DFT results

Within B1WC, BaMnOsO6 in P312 (spins up-up-down) (remark: doubtful) is found to have an energy relative to the parallel start of -139.5 meV per Mn atom.
trigonal MnRh3Ga2 in No. 164 (spiral order, spins rotating in 90° steps) was studied in DFT-PBEsol (remark: doubtful), where its energy relative to the parallel start equals 29.90 meV per Mn atom.
Within DFT-r2SCAN, MnRhAs in P-62m (spins up-up-down) (remark: doubtful) is found to have an energy relative to the parallel start of 83.40 meV per Mn atom.
Ge2MnSe4 in C2/m (spins up-up-down) was studied in rev-vdW-DF2 (remark: doubtful), where its energy relative to the parallel start equals 4.470 meV per Mn atom.
Y3Ni2MnAl3 in P-62m (spins up-up-down) was studied in GAM (remark: doubtful), where its energy relative to the parallel start equals -28.11 meV per Mn atom.
trigonal MnTiSb2 in No. 164 (spiral order, spins rotating in 120° steps) was studied in DFT-HSE06 (remark: doubtful), where its energy relative to the parallel start equals 175.2 meV per Mn atom.
tetragonal CsK2MnSe4 in No. 121 (spiral order, spins rotating in 120° steps) was studied in DFT-HSE06 (remark: doubtful), where its energy relative to the parallel start equals -9.377 meV per Mn atom.
tetragonal ScMnAsO in No. 129 (spiral order, spins rotating in 90° steps) was studied in DFT (LDA) (remark: doubtful: it includes the strain energy of another functional's geometry), where its energy relative to the parallel start equals 73.37 meV per Mn atom.
Within DFT-r2SCAN, hexagonal MnPdP in No. 189 (up-up-down spin configuration) (remark: doubtful) is found to have an energy relative to the parallel start of 40.08 meV per Mn atom.
tetragonal TaMnIr6 in No. 123 (up-up-down spin configuration) was studied in WC (remark: doubtful), where its energy relative to the parallel start equals 56.28 meV per Mn atom.
Within DFT (LDA), tetragonal MnIr3 in No. 139 (up-up-down spin configuration) (remark: doubtful) is found to have an energy relative to the parallel start of -27.23 meV per Mn atom.
Heusler Cu2MnSn (uudd state) was studied in DFT-r2SCAN (remark: doubtful), where its energy relative to the parallel start equals 95.85 meV per Mn atom.
Within DFT-HSE06, monoclinic Mn2GeCl6 in No. 12 (spiral order, spins rotating in 90° steps) (remark: doubtful: the k-mesh, or the interpolation on it, may be too coarse) is found to have an energy relative to the parallel start of -6.530 meV per Mn atom.
orthorhombic Cu2MnSbS4 in No. 42 (spiral order, spins rotating in 120° steps) was studied in DFT-PBEsol (remark: doubtful), where its energy relative to the parallel start equals 49.22 meV per Mn atom.
cubic ScTiMn4 in No. 216 (uudd state) was studied in DFT-r2SCAN (remark: doubtful: it includes the strain energy of another functional's geometry), where its energy relative to the parallel start equals -146.9 meV per Mn atom.
trigonal MnIr3Al2 in No. 164 (uudd state) was studied in DFT-PBEsol (remark: doubtful), where its energy relative to the parallel start equals 48.57 meV per Mn atom.
Within HISS, Mn3Cu3Se8 in R-3m (spins 120° order) (remark: doubtful: the result may owe much to the strain of another method's geometry) is found to have an energy relative to the parallel start of 140.5 meV per Mn atom.
Within DFT (LDA), hexagonal trimanganese silicide in No. 194 (up-up-down spin configuration) (remark: doubtful: it includes the strain energy of another functional's geometry) is found to have an energy relative to the parallel start of -13.69 meV per Mn atom.
Within BEEF-vdW, orthorhombic manganese tetraboride in No. 71 (up-up-down spin configuration) (remark: doubtful: it includes the strain energy of another functional's geometry) is found to have an energy relative to the parallel start of -7.056 meV per Mn atom.
Within DFT-PBEsol, tetragonal LaPdMnGe2 in No. 119 (up-up-down spin configuration) (remark: doubtful) is found to have an energy relative to the parallel start of 17.14 meV per Mn atom.
trigonal MnNi3Ga2 in No. 164 (up-up-down spin configuration) was studied in DFT-PBEsol (remark: doubtful), where its energy relative to the parallel start equals 4.047 meV per Mn atom.
orthorhombic Mn2PtAl3 in No. 47 (↑↓↑↓ spin order) was studied in DFT-HSE06 (remark: doubtful: it includes the strain energy of another functional's geometry), where its energy relative to the parallel start equals -140.5 meV per Mn atom.
orthorhombic manganese aluminum germanide in No. 59 (↑↓↑↓ spin order) was studied in DFT (LDA) (remark: doubtful), where its energy relative to the parallel start equals 73.34 meV per Mn atom.
MnTiVSe4 in Cm (spins 90° spiral) was studied in WC (remark: doubtful: the cell may not be fully relaxed), where its energy relative to the parallel start equals 10.53 meV per Mn atom.